DFT results

[r2SCAN+rVV10] magnesium and tungsten co-doped Hf0.5Zr0.5O2, antipolar orthorhombic phase (Pbca), at 3.12% and 3.12% of cation sites, respectively, fully relaxed Hf15Zr15MgWO64 supercell, one special quasi-random structure: effective coordination of Mg atoms = 6.4, mean Mg bond length = 2.169 angstrom, effective coordination of Hf atoms = 6.8, mean Hf bond length = 2.133 angstrom, effective coordination of Zr atoms = 6.8, mean Zr bond length = 2.143 angstrom
[r2SCAN+rVV10] perovskite BaZrO3 with 1 Mg for Ba in 8 formula units, stress-free, space group Amm2 (remark: not checked against measurements): Mg-site ECoN = 5, maximum displacement d_max of Mg from its ideal site = 1.16 angstrom, mean zirconium–ligand distance = 2.102 angstrom, shortest Zr bond length = 2.034 angstrom, Zr-site ECoN = 5.9, maximum displacement d_max of Zr from its ideal site = 0.14 angstrom
[r2SCAN+rVV10] magnesium and tantalum co-doped o-Hf0.5Zr0.5O2 (Pbcn), dopant contents 6.25% Mg and 12.5% Ta of cation sites, fully relaxed Hf13Zr13Ta4Mg2O64 supercell, one special quasi-random structure: effective coordination of Mg atoms = 5.9, mean Mg bond length = 2.096 angstrom, effective coordination of O atoms = 2.8, mean O bond length = 2.068 angstrom